Simulation summary

optB88-vdW//rev-vdW-DF2 predicts that the reaction Ru(cymene)(chd)* + O* → Ru(chd)* + cyclo[C(CH(CH3)2)CH(O)CHC(CH3)CHCH]* on Ru(0001) precovered with 5.0 O per nm² (1.59 nm² cell, chd: 1,3-cyclohexadiene, cymene: p-cymene) (remark: the same calculation in rev-vdW-DF2 missed its lab check on clean surfaces' barriers; only an estimate, as no saddle converged; the clean surface's cell may differ in width; the clean surface's value is doubtful) has a change in transition-state energy from the clean surface, with both energies relative to the gas of 0.94 eV. rev-vdW-DF2 gives the reaction Ir(MeCp)(chd)* → Ir(MeCp)* + chd* on Ir(111) precovered with 5.6 CO per nm² (1.61 nm² cell, chd: 1,3-cyclohexadiene) (remark: this method missed its lab check on clean surfaces' barriers; the clean surface's value is doubtful; DFT didn't follow the whole path; it binds differently on the clean surface) a change in transition-state energy from the clean surface, with both energies relative to the gas of -0.43 eV. optB88-vdW//rev-vdW-DF2 gives the dissociation of Mo(acac)3* into Mo(acac)2* and acac* on Mo(110) with 9.1 preadsorbed H atoms per nm² (1.75 nm² cell, acac: acetylacetonate) (remark: the same calculation in rev-vdW-DF2 missed its lab check on clean surfaces' barriers; it binds differently on the clean surface) a change in transition-state energy from the clean surface, with both energies relative to the gas of 0.71 eV. r²SCAN+rVV10//rev-vdW-DF2 gives the bond-breaking step RhF6* → RhF5* + fluorine adatom on rhodium (111) with a preadsorbed NH density of 6.0 nm⁻² (surface cell area 1.01 nm²) (remark: the same calculation in rev-vdW-DF2 missed its lab check on clean surfaces' barriers; the layer rearranges into a higher form than its reference, and a lower one may exist; the slab's lower magnetic state isn't used; it binds differently on the clean surface) a change in transition-state energy from the clean surface, with both energies relative to the gas of -0.23 eV.